At the r²SCAN level, a (101̄0)-oriented surface of V₂N₃ (P3̄m1, No. 164) (4.8 Å slab) (remark: doubtful: it includes the strain energy of another functional's geometry) shows a surface energy per unit area of 2.18 J/m^2. At the PBEsol level, the (010) surface of FeNiB2 (Pmc21) (11.7 Å film) shows a surface energy per unit area of 3.12 J/m^2. At the PBE level, the (001) surface of CoPd (Fd-3m) (5.6 Å film) shows a surface energy per unit area of 1.74 J/m^2. According to LDA, a (112̄0)-oriented surface of ZnCdMgO₃ (P3m1, No. 156) (7.9 Å slab) (remark: doubtful: it includes the strain energy of another functional's geometry) has a surface energy per unit area of 1.67 J/m^2. According to PBE, the (11-20) surface of AlB2P3 (P3m1) (8.5 Å film) has a surface energy per unit area of 0.83 J/m^2. According to WC, the (11-20) surface of GaAlP2 (R3m) (7.8 Å film) (remark: doubtful: it includes the strain energy of another functional's geometry) has a surface energy per unit area of 0.96 J/m^2. At the LDA level, a (001)-oriented surface of nisbite (NiSb₂) (5.8 Å slab) shows a surface energy per unit area of 1.31 J/m^2. At the BLYP level, a (110)-oriented surface of FeMnV₂ (P4/mmm, No. 123) (6.0 Å slab) (remark: doubtful: it includes the strain energy of another functional's geometry) shows a surface energy per unit area of 2.20 J/m^2. At the optB88-vdW level, a (001)-oriented surface of NbLaO₄ (I4₁/a, No. 88) (8.6 Å slab) (remark: doubtful: it includes the strain energy of another functional's geometry) shows a surface energy per unit area of 0.96 J/m^2. At the SCAN level, a (112̄0)-oriented surface of Sn₂GeSeTe₂ (P3m1, No. 156) (8.5 Å slab) (remark: doubtful: it includes the strain energy of another functional's geometry) shows a surface energy per unit area of 0.25 J/m^2. At the optB88-vdW level, a (112̄0)-oriented surface of GaInS₃ (R3c, No. 161) (12.7 Å slab) (remark: doubtful: it includes the strain energy of another functional's geometry) shows a surface energy per unit area of 0.34 J/m^2. According to PBEsol, a (100)-oriented surface of ordered CoGe₀.₅Si₀.₅ (P2₁, No. 4) (4.5 Å slab) has a surface energy per unit area of 1.73 J/m^2.